We ran v2-sregTM on Au2GaGe2 (space group Cmc2_1) and found that its N(E) within ~0.2 eV of EF is 0.281 states/eV per atom.

We ran rSCAN on ZrTiNi2Ge4 (space group P4mm) and found that its N(E) within ~0.2 eV of EF is 0.661 states/eV per atom.

We ran MS-B86bl on BaCaScTiO6 (space group F-43m) and found that its N(E) within ~0.2 eV of EF is 0.571 states/eV per atom.

We ran r²SCAN on potassium hexachlorotantalate(IV) (space group Fm-3m) and found that its N(E) within ~0.2 eV of EF is 0.990 states/eV per atom.

When Al3Se2 (space group R-3m) is calculated with PBEsol, the N(E) within ~0.2 eV of EF is 0.328 states/eV per atom, the shear modulus (VRH average) is 29.10 GPa, the Hill Young's modulus EH is 75.62 GPa, the c11 is 90.29 GPa, the c12 is 29.13 GPa and the c13 is 55.75 GPa.

When CeRu2As2 (space group I4/mmm) is calculated with LDA, the N(E) within ~0.2 eV of EF is 1.340 states/eV per atom, the spin polarisation in the vicinity of the Fermi level is 24.10 % and the maximum local spin moment is 0.229 μB.

We ran optB86b-vdW on Fe7Pd (space group I4/mmm) and found that its N(E) within ~0.2 eV of EF is 0.778 states/eV per atom, its spin polarisation in the vicinity of the Fermi level is -47.10 % and its maximum local spin moment is 2.684 μB.

When Sb2AsTe (space group R-3m) is calculated with HSE06 (remark: doubtful), the N(E) within ~0.2 eV of EF is 0.564 states/eV per atom and the average Fermi velocity is 10.96 10⁵ m/s.

We ran WC on Co2C (space group Pnnm) (remark: doubtful: the average over energy may be far from the value at the Fermi level itself, and can even change the other way) and found that its N(E) within ~0.2 eV of EF is 0.941 states/eV per atom.

When Li3LuBi2 (space group P-3m1) is calculated with r2SCAN-L, the N(E) within ~0.2 eV of EF is 0.068 states/eV per atom.

When rock-salt mercuric telluride is calculated with SCAN, the N(E) within ~0.2 eV of EF is 0.581 states/eV per atom and the average Fermi velocity is 8.391 10⁵ m/s.

When Y3Ni2Ag3 (space group P-62m) (-1% isotropic strain within the (0001) plane) is calculated with MS1 (remark: doubtful: the average over energy may be far from the value at the Fermi level itself, and can even change the other way), the N(E) within ~0.2 eV of EF is 0.682 states/eV per atom.

We ran M06-SX on CoAl6Ge2 (space group P-6) and found that its N(E) within ~0.2 eV of EF is 0.184 states/eV per atom.

When Sr2PtPd3Ga4 (space group P-4m2) is calculated with SCAN, the N(E) within ~0.2 eV of EF is 0.554 states/eV per atom.

When TiMoRu2 (space group P4/mmm) (-1.6% isotropic strain within the (100) plane) is calculated with PBEsol (remark: doubtful: the average over energy may be far from the value at the Fermi level itself, and can even change the other way), the N(E) within ~0.2 eV of EF is 0.746 states/eV per atom.

We ran LDA on PtAgIr6 (space group P4/mmm) and found that its N(E) within ~0.2 eV of EF is 1.524 states/eV per atom.

When IrFeZn6 (space group Pmm2) is calculated with r2SCAN+rVV10 (remark: not the ground state), the N(E) within ~0.2 eV of EF is 0.373 states/eV per atom, the spin polarisation in the vicinity of the Fermi level is -32.91 % and the maximum local spin moment is 2.680 μB.

We ran optPBE-vdW on CdVO3 (space group I4/mcm) and found that its N(E) within ~0.2 eV of EF is 0.475 states/eV per atom, its spin polarisation in the vicinity of the Fermi level is 72.01 % and its maximum local spin moment is 0.953 μB.

We ran r2SCAN+D3(BJ) on Au4Ag2Cd3 (space group C2/m) and found that its N(E) within ~0.2 eV of EF is 0.304 states/eV per atom.

When AgAu2Pb (space group Cmc2_1) (in the unit cell of AgAu2Sn) is calculated with PBEsol (remark: doubtful), the N(E) within ~0.2 eV of EF is 0.369 states/eV per atom.

We ran optB88-vdW on Nb2V2Si3 (space group C2/m) and found that its N(E) within ~0.2 eV of EF is 0.674 states/eV per atom.

We ran MS-PBEl on NbMo6 (space group Fmmm) and found that its N(E) within ~0.2 eV of EF is 0.508 states/eV per atom.

When CrPt5 (space group Cmmm) is calculated with MS-PBEl, the N(E) within ~0.2 eV of EF is 1.147 states/eV per atom, the spin polarisation in the vicinity of the Fermi level is 31.73 % and the maximum local spin moment is 2.748 μB.

We ran r2SCAN+rVV10 on VSn2S4Se2 (space group C2/m) and found that its N(E) within ~0.2 eV of EF is 0.455 states/eV per atom, its spin polarisation in the vicinity of the Fermi level is 66.99 % and its maximum local spin moment is 1.469 μB.